Simulation summary

[PBEsol] SbVO4 [I41md], point defect v_V⁰, 24-atom cell, from the pure elements: E_f = 4.92 eV
[LDA] CaCuZnAl [R3m], point defect V_Ca⁰, 32-atom cell, from the pure elements (remark: doubtful: it includes the strain energy of another functional's geometry): E_f = 3.12 eV
[vdW-DF2] GaAl3Sb4 [P3m1], neutral Al-on-Sb antisite (site 4 of 4), 32-atom cell, from the pure elements (remark: doubtful: it includes the strain energy of another functional's geometry): E_f = 1.29 eV
[r2SCAN+D3(BJ)] SnHfNb2S8 [P2/m], point defect Sn_S⁰ (next to 1 Nb and 2 Sn), 24-atom cell, from the pure elements: E_f = 1.66 eV
[r2SCAN] BiP [P2/m], neutral Bi vacancy, 32-atom cell, Bi-rich: E_f = 1.60 eV
[PET-OMat-S (machine-learned potential)] Ca3Au9Sn2 [C2/m], neutral He interstitial, 28-atom cell, from the pure elements: E_f = 0.81 eV
[AM05] LaTeO4F [C2/m], point defect V_O⁰ (site 3 of 3), 28-atom cell, from the pure elements (remark: doubtful: it includes the strain energy of another functional's geometry): E_f = 0.86 eV
[r2SCAN+rVV10] Pb2CdSSe2 [Imm2], point defect Se_S⁰, 30-atom cell, from the pure elements: E_f = 0.13 eV
[PET-OMat-S (machine-learned potential)] Hg5ZnSeTe5 [P1], point defect Zn_Hg⁰ (site 3 of 5), 36-atom cell, from the pure elements: E_f = -0.59 eV
[LDA] LaCuAlSi2 [I-4m2], neutral Al vacancy, 25-atom cell, from the pure elements (remark: doubtful: it includes the strain energy of another functional's geometry): E_f = 0.80 eV
[SOGGA] Ti2IrAl3 [P63/mmc], neutral Ti vacancy, 36-atom cell, from the pure elements (remark: doubtful): E_f = 3.07 eV
[HSE06] Ca2PdNi3As4 [P-4m2], point defect V_Ca⁰, 30-atom cell, from the pure elements (remark: doubtful: it includes the strain energy of another functional's geometry): E_f = 3.76 eV